Simulation summary

diffusion of the Ir self-interstitial along the Σ3 (112)[1-10] symmetric tilt grain boundary in CsCl-type IrAl
functional: r2SCAN meta-GGA
remark: not checked against measurements
energy change on moving the defect from bulk IrAl to the boundary (negative if energetically favourable): -2.95 eV

zinc-blende Si₀.₅Ge₀.₅, iron at an interstitial site (Feᵢ), alloy with ordered site occupancies, energetically preferred defect structure taken separately for each charge
functional: HSE06 hybrid DFT
remark: not checked against measurements
trap level Et − Ev (0/+): 0.72 eV
pressure dependence of the (+1/0) level above EV, d(ET − EV)/dP: -30 meV/GPa
linear pressure coefficient of E_CBM − ε(+1/0): 13 meV/GPa

O3 adsorbed on hydroxylated anatase TiO2(001), with 4.7 terminal OH per nm², coverage 0.78 per nm², intact
functional: rev-vdW-DF2//r²SCAN+rVV10
remark: not checked against measurements; the real surface's reconstruction is left out
E_slab+ads − E_slab − E_ads,free: -0.26 eV

gas-phase dissociation [(ZnF2)2]⁺ (rearranged) → ZnF2⁺ + ZnF2
functional: ωB97M-V//ωB97X-D3(BJ)
remark: not checked against measurements
0 K dissociation energy: 2.27 eV

interstitial H in amorphous In-Ga-Zn-O with an In:Ga:Zn atomic ratio of 2:1:2, realization no. 3 of the 161-atom cell
functional: HISS
remark: a learned potential made the glass; not checked against measurements
depth of the (+1/-1) level below the conduction band edge with each charge state at its most stable site and only the hydride counted at -1: -0.69 eV
Ec − E(+1/-1), lowest-energy site for each charge state: -0.47 eV

Cl-terminated Si₀.₇₅Ge₀.₂₅(001)-(2×1) at the in-plane lattice parameter of Si (−1.0% strain), reaction H(g) + Cl* → HCl(g) (abstraction by a radical) at a surface Si atom, in-plane supercell area 2.36 nm²
functional: HSE06-D3(BJ)//r²SCAN+rVV10 with a ωB97M-V cluster correction
remark: not checked against measurements; one random arrangement of the alloy
adsorption energy before reaction (negative if bound): 0.01 eV
energy of the separated products relative to the separated reactants: -0.28 eV
reaction energy excluding product desorption (separated reactants to adsorbed products): -0.56 eV
product desorption energy: 0.28 eV

Ag (Fm-3m), silver vacancy diffusion, path: a nearest-neighbour hop
functional: r2SCAN meta-GGA
remark: the same calculation in PBEsol missed its lab check
migration volume ΔVm = ∂Em/∂P: 3.0 Å3
dE_m/dε for in-plane biaxial strain, (111) plane (ε > 0 in tension, min. over orientations): -25 meV/%
rate of change of the diffusion barrier with equibiaxial tensile strain in the (111) plane, highest value over orientations: -17 meV/%
smallest signed change in migration barrier per unit tensile strain over all orientations, uniaxial stress along [100]: -49 meV/%
max. dE_m/dε over orientations (uniaxial stress ∥ [100], tensile ε > 0): 20 meV/%

NiAl (Pm-3m), F bound to the Al vacancy, F with 2 Al neighbors, one Ni vacates its site to form the antisite Ni_Al
functional: r2SCAN meta-GGA
d_min(F-Al): 1.91 Å
F–vacancy distance (vacancy on the nearest ideal Ni site): 0.72 Å

amorphous indium gallium zinc oxide with an atomic ratio of In:Ga:Zn = 4:2:3, O atom (bonded to 2 In and 1 Ga; 3.00 Å from the defect) at interstitial H (charge +1; as a hydroxyl; nearest metals In at 2.7 Å, Ga at 2.7 Å, In at 2.8 Å, In at 2.8 Å and Ga at 3.2 Å)
functional: LAK on r²SCAN geometries
remark: such values missed their lab check; a learned potential made the glass
¹⁷O NMR quadrupolar coupling parameter C_Q: 4.34 MHz

Pca2_1 HfO₂ (011) slab in vacuum (8 cation layers), polar c axis, 1 O replaced with Cl (2 Cl per O) on each face of a 37 Å² surface cell
functional: r²SCAN on r²SCAN+rVV10 geometries
remark: not checked against measurements; includes the effect of the field from its faces' net charge; it may have no barrier to the lower form; rough, as the bare film leaves this phase; only metastable
oxygen-to-chlorine substitution energy of the bare film per O replaced by 2 Cl (reactant HCl, byproduct H₂O, negative if favorable): -1.439 eV

amorphous indium gallium zinc oxide with an atomic ratio of In:Ga:Zn = 1:1:4, O atom (bonded to 1 In, 1 Ga and 2 Zn; 3.23 Å from the defect) at an O vacancy holding two H (charge +2; as one H on metal and a hydroxyl; the missing O was bonded to 1 Ga and 2 Zn; nearest metals Ga at 1.8 Å, Zn at 1.9 Å, Zn at 2.9 Å, Ga at 3.3 Å and Zn at 3.4 Å)
functional: LAK on r²SCAN geometries
remark: such values missed their lab check; a learned potential made the glass
¹⁷O NMR quadrupolar coupling parameter C_Q: -2.78 MHz

cubic rocksalt (B1) Al₀.₆₇Sc₀.₃₃N doped with germanium on 18.8% of the cation sites, charge-balanced by vacancies on 6.25% of the cation sites, 0 GPa, Al₂₀Sc₁₆Ge₉N₄₈ quasirandom supercell, single configuration
functional: r2SCAN meta-GGA
remark: not checked against measurements
unit-cell parameter a: 4.262 Å